Calculated properties

crystal & symmetry & case & method & ε$_{zz}$ (z normal to the (0001) plane) [%] \\
\hline
InMoMg$_{2}$O$_{6}$ & #146 & biaxially strained by +2% in the (0001) plane & r2SCAN & -1.605 \\
Sn$_{2}$Ge$_{5}$Se$_{7}$ & #166 & biaxially strained by -3% in the (0001) plane & r2SCAN & 2.684 \\
FeRu$_{2}$LaO$_{6}$ & #146 & biaxially strained by -1.2% in the (0001) plane & r2SCAN & 1.956 \\
MoV$_{2}$CrO$_{6}$ & #146 & biaxially strained by -0.8% in the (0001) plane & PBEsol & 0.756 \\
Ge8SiC7 & P3m1 & -0.8% biaxial strain in the (0001) plane & r2SCAN+rVV10 & 0.099 \\
Ga2Al2B3As7 & R3m & +1.5% biaxial strain in the (0001) plane & HSE06 & -0.555 \\
Al$_{5}$In$_{2}$Sb$_{6}$As & #160 & biaxially strained by -3% in the (0001) plane & HSE06 & 1.697 \\
ZnCd$_{2}$MgTe$_{4}$ & #160 & biaxially strained by -1.5% in the (0001) plane & r2SCAN & 1.151 \\
BiCsSSe & #160 & biaxially strained by +1.6% in the (0001) plane & HSE06 & -1.137 \\
Cs2NaMnH6 & P-3m1 & -1.5% biaxial strain in the (0001) plane & PBEsol & -0.029 \\
Ge$_{2}$Ga$_{2}$Te$_{5}$ & #164 & biaxially strained by -0.5% in the (0001) plane & r2SCAN+rVV10 & 0.550 \\
IrRu$_{2}$O$_{6}$ & #164 & biaxially strained by -0.8% in the (0001) plane & r2SCAN & 0.976 \\